Simulation summary

At the ωB97X-D3(BJ) level, the gas-phase oxidative addition NbCp(CO)3 + CH3OH → NbH(CH3O)Cp(CO)3 shows a Hirshfeld partial charge on Nb in the reaction product of 0.41 e.